[r2SCAN on HSE06 geometries] silicon-I, S_Si-Bi_Si associate, net charge 0, electron spin 1/2, roughly Cs local symmetry (remark: probably depends on the cell's size): sum of Bi atomic spin populations = 0.01 electrons, sum of S atomic spin populations = 0.03 electrons, sum of Si atomic spin populations = 0.96 electrons
[r2SCAN on HSE06 geometries] bixbyite indium oxide (Ia-3), Bi_In center, net charge +1, electron spin 1/2, host In site with 6 bonds to O averaging 2.19 Å, symmetry close to C2: sum of Bi atomic spin populations = 0.18 electrons, sum of In atomic spin populations = 0.02 electrons, sum of O atomic spin populations = 0.80 electrons